Simulation summary

Ni₄Pd₄Rh(100) surface (I4/mmm), 7.9 Å thin film | r2SCAN+rVV10 | net moment: 0.68 μB/atom
Ni₃Pd(10-10) surface (R-3m), 3.7 Å thin film | HSE06 | net moment: 0.83 μB/atom
Ag₂Au₈Cr(010) surface (P-1), 9.8 Å thin film | PBEsol (remark: not the ground state) | net moment: 0.38 μB/atom
FeCr2Se4 (C2/m), (110) surface, 6.8 Å film | HSE06 (remark: doubtful: the run may have ended in a false, metastable or unconverged electronic or spin state) | net moment: 1.14 μB/atom
B₂CHoRh₂(100) surface (I4/mmm), 3.7 Å thin film | r²SCAN (remark: not the ground state) | net moment: 0.64 μB/atom
α-Sr2CrO4 (I4/mmm) | LDA | net moment: 0.26 μB/atom
RhNi3, (100) film, about 8 Å thick ({0001} on the underlying hexagonal axes), with Fe for the outermost Ni | HSE06 | net moment: 1.77 μB/atom
Ni5Cu (P4/mmm) | HSE06 (remark: doubtful: the cells may be in different spin or electronic states, so their differences needn't come from the stated change) | net moment: 0.63 μB/atom
Ag₂Cu₃F₈(110) surface (C2/m), 5.1 Å thin film | HSE06 | net moment: 0.23 μB/atom
Fe3Si4 (C2/m) | r²SCAN | net moment: 0.74 μB/atom
thulium(III) hydride(10-11) surface (P6₃/mmc), 8.3 Å thin film | PBEsol | net moment: 0.40 μB/atom
C₂FeSc(100) surface (P4/nmm), 5.0 Å thin film | HSE06 | net moment: 0.66 μB/atom